DFT results

r²SCAN+rVV10 run on amorphous phosphosilicate with a 1:8 phosphorus-to-silicon atom ratio (represented by Si32P4O74), reaction P=O + H2 → P(H)-OH of one molecule with one P=O bond, at one 1.45 Å bond picked for a low transition state, with the attacked P bonded to 4 O, and the double bond's O to 1 P, in the product (remark: the glass is a bond-switching model) finished: net atomic charge on the attacked P (Bader) = 3.54 e, partial charge on the double bond's oxygen from Bader analysis = -1.42 e, partial charge (Bader) on the attacking H of the molecule = -0.47 e, Bader charge on the transferred H atom = 0.68 e